DFT results

## MgZnO₂ (P3m1, no. 156)
HSE06 results
low-frequency dielectric constant: 6.9